{"compound": "reaction Ru(PhEt)* + O* → Ru(cyclo[C(CHCH3)CHCHCHCHCH])* + OH* on Ru(10-11)", "system": "PhEt: ethylbenzene", "method": "harmonic transition-state theory on r²SCAN+rVV10//rev-vdW-DF2", "remark": "the same calculation in rev-vdW-DF2 missed its lab check on barriers; an adsorbate's ring lies on the surface, and has nearly left its metal; the barrier may be too low, as DFT didn't follow the whole path", "300 °C reverse rate constant per site at unit coverages, log10(k/s⁻¹)": -1.1}
{"compound": "reaction Ir(C2H4)2(Cp)* → Ir(C2H4)2* + (Cp)* on Ir(100)", "method": "harmonic transition-state theory on optB88-vdW//rev-vdW-DF2", "remark": "the same calculation in rev-vdW-DF2 missed its lab check on barriers; a bond is so stretched that an adsorbate may be little more than its pieces; DFT didn't follow the whole path", "300 °C reverse rate constant per site at unit coverages, log10(k/s⁻¹)": -24.4}